According to hybrid DFT (HSE06), tetragonal LaRh₂SbAs (P4/nmm) has a density of states within about 0.2 eV of the Fermi level of 0.404 states/eV per atom. At the DFT (r2SCAN) level, a (101) slab of tetragonal CaMnSb₂ (P4/nmm) (d_slab = 11.9 Å) (remark: not the ground state) shows a calculated band gap of 0.00 eV. According to DFT (PBEsol), tetragonal Cs₂CuAuCl₆ (I4/mmm) has a bulk modulus of 17 GPa. At the DFT (PBEsol) level, SnSi3C (Imm2) shows a formation energy of 0.38 eV/atom. At the DFT (PBEsol) level, InGa5N5As (Cm) shows a density of states within about 0.4 eV of the Fermi level of 0.054 states/eV per atom. At the PET-OMat-S (machine-learned potential) level, cubic MgScZnIn (F4̄3m) shows a longitudinal speed of sound in a polycrystal of 4.074 km/s, a transverse speed of sound in a polycrystal of 2.032 km/s and an elastic Debye temperature of 248.0 K. According to DFT (PBEsol), orthorhombic Ca₂In₃ (Fdd2) has a volume of 27.4 Å³/atom. According to GW (G0W0@r2SCAN), a (100) slab of tetragonal ZnTa₂O₆ (P4₂/mnm) (d_slab = 4.7 Å) has a calculated band gap of 6.57 eV. As measured, bulk ZnTa2O6 (Pbcn) has a band gap of 4.36 eV. According to hybrid DFT (HSE06), the (0001) surface of Fe3Ni (R-3m) (4.8 Å film) has a net magnetic moment of 2.53 μB/atom. According to LAK, Zr8C4N3O (R-3m) has a density of states within about 0.4 eV of the Fermi level of 0.252 states/eV per atom. At the hybrid DFT (HSE06) level, the (100) surface of BeCdSe2 (Pmn21) (5.8 Å film) shows an ionization energy of 6.47 eV. At the DFT-LDA level, a neutral Si vacancy (site 1 of 2) in Ti2Si3 (Fmmm) (30-atom cell, Si-rich) (remark: doubtful: it includes the strain energy of another functional's geometry) shows a formation energy of 2.24 eV. At the hybrid DFT (HSE06) level, the As_S defect (site 2 of 2) in monoclinic Cu₂B₂S₃Se (C2) (site fraction 1/12) shows a calculated widest gap near the Fermi level of 1.461 eV, a calculated gap between filled and empty levels of 0.867 eV, a net spin moment of the cell of 1 μB and a largest spin moment on one atom of 0.189 μB. At the HSE12+SOC level, a (010) slab of monoclinic SrInClBr₂ (P2₁/m) (d_slab = 14.1 Å) shows a calculated band gap of 4.28 eV. At the PBEsol+DMFT level, monoclinic FeNiSe₄ (P2₁/c) shows a largest lasting moment of a d shell in the paramagnet of 0.335 μB, a largest instantaneous moment of a d shell of 1.614 μB and a mass enhancement of the quasiparticles of 1.504. According to DFT (PBEsol), monoclinic YNiAu (P2₁/c) has a formation energy of -0.62 eV/atom.